Calculated properties

Cleavage along a (0001) plane doped with Ta at Ru sites in ruthenium (Ru) [P6<sub>3</sub>/mmc] (7.9 Ta atoms/nm² (1 per 2 primitive surface cells), charge-neutral supercell, cleaved between atomic layers 2.13 Å apart) was studied in PBEsol on rescaled r2SCAN geometries (remark: not checked against measurements), where its change in unrelaxed cleavage energy per Ta atom with respect to the pristine crystal equals -0.16 eV, its ideal cleavage strength (rigid separation, estimated at the opening where the r2SCAN stress peaks) equals 39.9 GPa and its relative shift of the maximum traction from the pure-crystal value, estimated at the opening of maximum traction in r2SCAN equals -5.1 %.